{"compound": "gaseous AlH2F", "method": "r2SCAN+rVV10", "dimerisation energy (per dimer, negative if bound) [eV]": -2.07}
{"compound": "gaseous GaI3", "method": "RPBE//r2SCAN+rVV10", "remark": "only r2SCAN+rVV10 has a lab check's verdict", "dimerisation energy (per dimer, negative if bound) [eV]": -0.27}
{"compound": "gaseous InF(CH3)2", "method": "ωB97M-V//r2SCAN+rVV10", "remark": "only r2SCAN+rVV10 has a lab check's verdict", "dimerisation energy (per dimer, negative if bound) [eV]": -2.04}